DFT-r2SCAN run on wurtzite AlN with 16.7% B on the cation sublattice, (0001) film at +2% biaxial strain, one quasi-random Al40B8N48 cell, lowest unconstrained path found for polarization reversal in 48 formula units (remark: not checked against measurements) finished: transition-state energy for polarization switching, relative to the initial polar state = 72.6 meV per formula unit
DFT (LDA) run on polar orthorhombic (Pca21) ZrO2 with Cr on 6.25% of the cation sites and compensating vacancies on 1.56% of the O sites, stress-free, one quasi-random Zr30Cr2O63 cell, uniform polarization reversal with oxygen crossing the cation planes, through Pbcm (remark: not checked against measurements) finished: transition-state energy for polarization switching, relative to the initial polar state = 159.6 meV per formula unit, ΔE between final and initial polarization states, E_final − E_initial, with dopants kept on their original sites = 30.3 meV per formula unit, P_s along c (ΔP/2) = 73.1 μC/cm2